Calculated properties

| compound | symmetry | method | result |
|---|---|---|---|
| Mg2Rh3Ga | P-3m1 | r2SCAN meta-GGA | V/N 14.1 Å³ per atom |
| Zn3NiY3Ge2 | P-62m | r2SCAN meta-GGA | 11 component of the elastic stiffness tensor in Voigt notation 138 GPa; 12 component of the elastic stiffness tensor in Voigt notation 37.9 GPa; 13 component of the elastic stiffness tensor in Voigt notation 79.0 GPa; 33 component of the elastic stiffness tensor in Voigt notation 154 GPa; 44 component of the elastic stiffness tensor in Voigt notation 83.1 GPa |
| C9H9BrN2O4 | P-1 | r²SCAN+rVV10 shifted to the HSE06 gap | long-wavelength limit of the optical refractive index n∞ 1.76; electronic part of the relative permittivity (εel) 3.10; RI at 589 nm 1.81; birefringence in the long-wavelength limit 0.500; optical anisotropy Δn (589 nm) 0.565; Abbe number Vd 19 |
| Sn4PdSe3 | Pm | r²SCAN+rVV10 | interband ε2 at 0.5 eV 12; interband ε2 at 0.75 eV 12; interband ε2 at 1 eV 12; interband ε2 at 1.25 eV 15; interband ε2 at 1.5 eV 20; interband ε2 at 2 eV 27 |
| Ga7Zn2Mg2 | C2/m | r2SCAN meta-GGA | hyperbolic bandwidth 0.00 eV; mean imaginary part of the interband dielectric function from 800 to 2500 nm 96 |
| C14H15N3O4S | P-1 | r²SCAN+rVV10 | V/N 9.2 Å³ per atom |
| Ba2SnS4 | Ama2 | r²SCAN+rVV10 shifted to the HSE06 gap | long-wavelength limit of the optical refractive index n∞ 2.20; electronic part of the relative permittivity (εel) 4.85; RI at 589 nm 2.31; birefringence in the long-wavelength limit 0.065; optical anisotropy Δn (589 nm) 0.077; Abbe number Vd 15 |
| YCuS2 | P-421m | HSE06 hybrid DFT | theoretical band gap 2.31 eV |